tetragonal In₃Cd₂RhCe in #115
functional: DFT (PBE)
mean density of states in a window of roughly ±0.2 eV centred on E_F: 1.259 states/eV per atom
spin polarization P close to the Fermi level: 56.79 %
largest atomic spin magnetic moment: 0.550 μ_B

trigonal MoReS₂Te₂ in #156, -2% biaxial strain in the (0001) plane
functional: optB88-vdW
mean density of states in a window of roughly ±0.2 eV centred on E_F: 0.450 states/eV per atom
E_strain: 8.514 meV atom⁻¹
direction-averaged in-plane stress σ_ip (positive for tension): -3.177 GPa

A7 Sb, at 1.5 GPa
functional: DFT (PBE)
remark: doubtful: the k-mesh, or the interpolation on it, may be too coarse
mean density of states in a window of roughly ±0.2 eV centred on E_F: 0.067 states/eV per atom
directionally averaged bare plasma frequency: 2.265 eV
in-plane Drude plasma frequency: 2.392 eV
c-axis unscreened plasma energy: 1.987 eV
(ρλ)_avg over directions: 80.95 10⁻¹⁶ Ω m²
ρ_0λ within the basal plane: 76.65 10⁻¹⁶ Ω m²

rhombohedral H₂TaNbSe₆ in #146
functional: LAK
mean density of states in a window of roughly ±0.2 eV centred on E_F: 0.255 states/eV per atom

trigonal BiIn₂Ni₂ in #156
functional: LDA (VWN)
mean density of states in a window of roughly ±0.2 eV centred on E_F: 0.550 states/eV per atom

AuPb2Sn2 in Ccc2, +1% biaxial strain in the (001) plane
functional: rev-vdW-DF2
mean density of states in a window of roughly ±0.2 eV centred on E_F: 0.553 states/eV per atom
E_strain: 0.632 meV atom⁻¹
direction-averaged in-plane stress σ_ip (positive for tension): 0.402 GPa

B1 ZnSe
functional: DFT (PBE)
mean density of states in a window of roughly ±0.2 eV centred on E_F: 0.278 states/eV per atom
mean Fermi speed: 4.844 10⁵ m/s
polycrystalline shear modulus in the Voigt-Reuss-Hill approximation: 34.61 GPa
VRH Young's modulus: 89.38 GPa
elastic constant C11: 117.8 GPa
elastic constant C12: 48.17 GPa
observed: ZnSe (F-43m): shear modulus 29 GPa (polycrystal, 298 K), Young's modulus 69.6 GPa

Heusler Co2MnSi in Fm-3m, on the lattice of Co2MnGa
functional: DFT (LDA)
mean density of states in a window of roughly ±0.2 eV centred on E_F: 0.342 states/eV per atom
mean Fermi speed: 4.646 10⁵ m/s
spin polarization P close to the Fermi level: 75.84 %
polycrystalline shear modulus in the Voigt-Reuss-Hill approximation: 108.9 GPa
VRH Young's modulus: 281.3 GPa
elastic constant C11: 320.6 GPa

NiSi2 in Fm-3m
functional: RPBE
mean density of states in a window of roughly ±0.2 eV centred on E_F: 0.291 states/eV per atom
mean Fermi speed: 6.714 10⁵ m/s

orthorhombic Ta₂AsP in #44, -3% biaxial strain in the (001) plane
functional: DFT (PBE)
mean density of states in a window of roughly ±0.2 eV centred on E_F: 0.134 states/eV per atom
E_strain: 34.40 meV atom⁻¹
direction-averaged in-plane stress σ_ip (positive for tension): -11.11 GPa

orthorhombic Pb₂Al₂Ba₃ in #71
functional: vdW-DF-C09
mean density of states in a window of roughly ±0.2 eV centred on E_F: 0.351 states/eV per atom
polycrystalline shear modulus in the Voigt-Reuss-Hill approximation: 18.91 GPa
VRH Young's modulus: 47.86 GPa
Poisson's ratio (Voigt–Reuss–Hill average): 0.265
speed of sound (longitudinal, polycrystalline): 3.172 km/s
polycrystalline transverse sound velocity: 1.793 km/s

tetragonal Hf₃BaO₆ in #123, on the lattice of BaTi3O6
functional: DFT (PBEsol)
mean density of states in a window of roughly ±0.2 eV centred on E_F: 0.463 states/eV per atom

hexagonal CoTiSi in #189
functional: DFT (LDA)
mean density of states in a window of roughly ±0.2 eV centred on E_F: 0.743 states/eV per atom

hexagonal diamond Sn in #194
functional: vdW-DF-cx
remark: doubtful
mean density of states in a window of roughly ±0.2 eV centred on E_F: 0.040 states/eV per atom

rhombohedral Ga₂CoFe₃V₂ in #160
functional: DFT (PBEsol)
mean density of states in a window of roughly ±0.2 eV centred on E_F: 0.692 states/eV per atom
spin polarization P close to the Fermi level: 67.28 %
largest atomic spin magnetic moment: 0.414 μ_B

orthorhombic Ge₂SiC in #25, at 12 GPa
functional: rSCAN
mean density of states in a window of roughly ±0.2 eV centred on E_F: 0.120 states/eV per atom

NbTiN2 in P-6m2
functional: WC
mean density of states in a window of roughly ±0.2 eV centred on E_F: 0.637 states/eV per atom
mean Fermi speed: 2.372 10⁵ m/s

dhcp Al
functional: DFT (LDA)
mean density of states in a window of roughly ±0.2 eV centred on E_F: 0.392 states/eV per atom
structural energy difference ΔE relative to the fcc phase: 15.27 meV atom⁻¹

rhombohedral Zr₃Hf₂N₅ in #166, -1.5% biaxial strain in the (0001) plane
functional: DFT (PBE)
mean density of states in a window of roughly ±0.2 eV centred on E_F: 0.334 states/eV per atom
E_strain: 7.864 meV atom⁻¹
direction-averaged in-plane stress σ_ip (positive for tension): -7.029 GPa

orthorhombic Ru₃MoZr₂Si₃ in #38
functional: r2SCAN+rVV10
mean density of states in a window of roughly ±0.2 eV centred on E_F: 0.547 states/eV per atom

trigonal Al₂YSi₂ in #164
functional: DFT (PBEsol)
mean density of states in a window of roughly ±0.2 eV centred on E_F: 0.323 states/eV per atom
directionally averaged bare plasma frequency: 4.680 eV
in-plane Drude plasma frequency: 5.602 eV
c-axis unscreened plasma energy: 1.718 eV
(ρλ)_avg over directions: 17.21 10⁻¹⁶ Ω m²
ρ_0λ within the basal plane: 12.22 10⁻¹⁶ Ω m²

tetragonal NiRhFe₂ in #123
functional: WC
mean density of states in a window of roughly ±0.2 eV centred on E_F: 1.020 states/eV per atom
spin polarization P close to the Fermi level: -72.01 %
largest atomic spin magnetic moment: 3.177 μ_B

MnFeNi in Imm2
functional: DFT (PBEsol)
remark: doubtful: the average over energy may be far from the value at the Fermi level itself, and can even change the other way
mean density of states in a window of roughly ±0.2 eV centred on E_F: 1.475 states/eV per atom

orthorhombic WNbCN in #25, -4.5% biaxial strain in the (010) plane
functional: DFT (LDA)
mean density of states in a window of roughly ±0.2 eV centred on E_F: 0.136 states/eV per atom